First-principles data

[PBE0-D3(BJ) on r2SCAN+rVV10 geometries] vitreous In2O3, one H2 molecule, at one cell's bottleneck, in a ring of 3 In and 3 O atoms, centred 1.81 Å from the nearest atom of the undisturbed glass, closest contact H to O 1.71 Å (remark: not checked against measurements; a learned potential made the glass; for the intact gas, which may also react with the glass; the barrier is only a lower bound for its path): activation energy for permeation, from the gas phase to the top of the easiest path through the glass = 2.32 eV, migration barrier from the lowest-energy site to the highest saddle point on the most favorable path through the glass = 1.79 eV
[PBE0-D3(BJ) on r2SCAN+rVV10 geometries] amorphous Al3O3N, one N2 molecule, at one cell's bottleneck, in a ring of 5 Al, 1 N and 4 O atoms, centred 0.92 Å from the nearest atom of the undisturbed glass, closest contact N to O 2.19 Å (remark: not checked against measurements; a learned potential made the glass; bonds of the glass change; for the intact gas, which may also react with the glass; the gas is partly an ion, which semilocal DFT favours; one of the path's saddles is unconfirmed, so the barrier may be too low): activation energy for permeation, from the gas phase to the top of the easiest path through the glass = 4.30 eV, migration barrier from the lowest-energy site to the highest saddle point on the most favorable path through the glass = 2.67 eV
[r2SCAN+rVV10] OSG (SiCOH) with one methyl group per Si atom (modeled as Si22C22O33H66), one Kr atom, at one cell's bottleneck, centred 1.75 Å from the nearest atom of the undisturbed glass, closest contact Kr to H 2.79 Å (remark: not checked against measurements; the glass is a bond-switching model; the barrier is only a lower bound for its path; one of the path's saddles is unconfirmed, so the barrier may be too low): activation energy for permeation, from the gas phase to the top of the easiest path through the glass = 0.25 eV, migration barrier from the lowest-energy site to the highest saddle point on the most favorable path through the glass = 0.43 eV, ZPE correction to the permeation barrier = 0.01 eV
[rev-vdW-DF2 on r2SCAN+rVV10 geometries] vitreous Y2Si2O7, one Kr atom, at one cell's bottleneck, in a ring of 2 Y, 3 Si and 5 O atoms, centred 1.69 Å from the nearest atom of the undisturbed glass, closest contact Kr to O 2.53 Å (remark: not checked against measurements; a learned potential made the glass; bonds of the glass change): activation energy for permeation, from the gas phase to the top of the easiest path through the glass = 3.89 eV, migration barrier from the lowest-energy site to the highest saddle point on the most favorable path through the glass = 3.01 eV